## Ti5Si3 (P63/mcm), Mn5Si3-type structure, in shear on (01-10) along [2-1-10], other stresses relaxed
r2SCAN results
remark: run without spin, though a magnetic state lies lower at the highest stress
separation of the neighboring titanium atoms pulled apart most when sheared to 0% strain: 3.114 Å
separation of the neighboring titanium atoms pulled apart most when sheared to 1.4% strain: 3.140 Å
separation of the neighboring titanium atoms pulled apart most when sheared to 3.5% strain: 3.180 Å
separation of the neighboring titanium atoms pulled apart most when sheared to 7% strain: 3.252 Å
separation of the neighboring titanium atoms pulled apart most when sheared to 10.5% strain: 3.331 Å
separation of the neighboring titanium atoms pulled apart most when sheared to 14% strain: 3.411 Å